With SevenNet-0 (machine-learned potential), we obtain for Ta4Mo3 (R3m) an E_form of -0.22 eV per atom.
Calculations on Ti5Sb (Cmmm) with LDA (remark: doubtful: it includes the strain energy of another functional's geometry) yield an E_form of -0.25 eV per atom.
With AM05, we obtain for Ti₆Ga₂C (Fm3̄m, No. 225) (remark: doubtful: it includes the strain energy of another functional's geometry) an E_form of -0.50 eV per atom.
With rMS-RPBEl, we obtain for epsilon-Cu3Sn (Pmmn) (remark: doubtful: it includes the strain energy of another functional's geometry) an E_form of -0.03 eV per atom. Experiment gives it a formation enthalpy of -32.8 kJ/mol, or -0.085 eV/atom (orthorhombic Cu3Ti type).
With BEEF-vdW, we obtain for PbCdSnTe3 (Imm2) (remark: doubtful: it includes the strain energy of another functional's geometry) an E_form of -0.32 eV per atom.
With r²SCAN+D3(BJ)-ATM+SOC, we obtain for V₅Ge (Cmmm, No. 65) an E_form of -0.23 eV per atom.
Calculations on Sc₆Se₅ (C2/m, No. 12) with HSE06 (remark: doubtful: it includes the strain energy of another functional's geometry) yield an E_form of -1.57 eV per atom.
With PBEsol, we obtain for InGa₄AlAs₆ (P3, No. 143) an E_form of -0.30 eV per atom.
Calculations on In₄AlP₄As (I4̄m2, No. 119) with PBEsol yield an E_form of -0.26 eV per atom.
With HSE06, we obtain for Pb₃SnSe₄ (P4/mmm, No. 123) an E_form of -0.55 eV per atom.
Calculations on TaMo₃Rh₂Co₂ (Fmm2, No. 42) with PET-OMat-S (machine-learned potential) yield an E_form of -0.12 eV per atom.
With PBEsol+D3(BJ), we obtain for La₂Zn₆SiGe (Amm2, No. 38) (remark: doubtful: it includes the strain energy of another functional's geometry) an E_form of -0.48 eV per atom.
With MACE-MPA-0 (machine-learned potential), we obtain for Hf₄Pd₂AgAu₅ (I4mm, No. 107) an E_form of -0.62 eV per atom.
With r²SCAN, we obtain for MnFe₇ (Cmmm, No. 65) (remark: doubtful) an E_form of 0.06 eV per atom.
With r²SCAN+rVV10, we obtain for C14 TiCr₂ (P6₃/mmc, No. 194) an E_form of 0.09 eV per atom.
With SevenNet-l3i5 (machine-learned potential), we obtain for MgHg₂Se₃ (Imm2, No. 44) an E_form of -0.53 eV per atom.
With r²SCAN, we obtain for Sc2Pt4Zn3 (C2/m) an E_form of -0.92 eV per atom.
With LDA, we obtain for Cs₂MgCdSbAs (I2₁2₁2₁, No. 24) an E_form of -0.65 eV per atom.
Calculations on Zn₂HfSnO₆ (P2₁/c, No. 14) with MACE-MPA-0 (machine-learned potential) yield an E_form of -2.19 eV per atom.
With optB88-vdW, we obtain for Zn₅Se₂Te₃ (Imm2, No. 44) (remark: doubtful: it includes the strain energy of another functional's geometry) an E_form of -0.48 eV per atom.
With LDA, we obtain for Rh2CuAl8 (C2/m) (remark: doubtful: it includes the strain energy of another functional's geometry) an E_form of -0.47 eV per atom.
Calculations on Hf3ZrO8 (Pm) with LDA (remark: doubtful: it includes the strain energy of another functional's geometry) yield an E_form of -3.98 eV per atom.
With r²SCAN, we obtain for Cd₄Au₄InSn₃ (P4̄3m, No. 215) an E_form of -0.21 eV per atom.
With HSE06, we obtain for In₄P₃As (P3m1, No. 156) an E_form of -0.33 eV per atom.